First-principles data

Formula & Symmetry & Case & Functional & Remark & Result \\
\hline
IrRh2Al3 & No. 65 & - & GGA-PBEsol & - & resistivity ρ at 300 K 5 micro-ohm cm \\
Ta3W2Mo & P4/mmm & - & PET-OMat-S (machine-learned potential) & - & ΔHf -0.1 eV atom⁻¹ \\
CaZnGa2Al & No. 119 & +3% biaxial strain in the (001) plane & r²SCAN+SOC & doubtful & energy relative to the unstrained structure 14.24 meV/atom \\
Be2Cd2SeTe3 & Fmm2 & - & DFT-LDA & doubtful: it includes the strain energy of another functional's geometry & ΔHf -0.4 eV atom⁻¹ \\
ScKTe2 & No. 160 & - & GGA-PBEsol & - & average volume per atom 35 Å³/atom \\
RbCdYBr6 & No. 149 & - & optB88-vdW & doubtful: it relaxed to a cell whose proportions differ from the given one's by over 8% & ΔHf -1.9 eV atom⁻¹ \\
BiTeF & No. 186 & - & SOGGA & - & calculated smallest direct gap 1.397 eV \\
Mg2Ta2Ti & No. 139 & - & HSE & - & lowest q = 0 optical phonon frequency ν_opt (minus sign if imaginary) 49.13 cm-1 \\